Computed values

SnGeHf2Br12 (C2/m)
functional: sX-LDA
remark: doubtful: it includes the strain energy of another functional's geometry
ΔH<sub>mix</sub> relative to SnHfBr<sub>6</sub> (C2/m) and GeHfBr<sub>6</sub> (C2/m): 1.077 meV atom⁻¹